According to r2SCAN meta-GGA, substitutional platinum on the niobium site in ferroelectric lithium niobate has a minimum Pt–O interatomic distance in charge state +2 of 1.89 angstrom, a Δr(Pt) from the lattice site, q = +2 of 0.13 angstrom, a minimum Pt–O interatomic distance in charge state +1 of 1.89 angstrom, a Δr(Pt) from the lattice site, q = +1 of 0.13 angstrom, a minimum Pt–O interatomic distance in charge state -1 of 2.00 angstrom and a Δr(Pt) from the lattice site, q = -1 of 0.17 angstrom.

According to HSE06 hybrid DFT, a platinum interstitial in hexagonal germanium dioxide has a minimum Pt–O interatomic distance in charge state +3 of 1.94 angstrom, a minimum Pt–O interatomic distance in charge state +2 of 2.01 angstrom, a minimum Pt–O interatomic distance in charge state +1 of 2.04 angstrom and a minimum Pt–O interatomic distance in charge state 0 of 2.01 angstrom.

At the DD-RSH-CAM level, interstitial Pt in Cu2O (Pn-3m) (remark: the guest may have taken a host atom's site; this charge state isn't settled) shows a minimum Pt–O interatomic distance in charge state +1 of 2.00 angstrom and a minimum Pt–O interatomic distance in charge state 0 of 2.01 angstrom.

According to r2SCAN meta-GGA, substitutional platinum on the strontium site in orthorhombic strontium bismuth tantalate (Cmc2_1) has a minimum Pt–O interatomic distance in charge state -2 of 2.00 angstrom and a Δr(Pt) from the lattice site, q = -2 of 1.86 angstrom.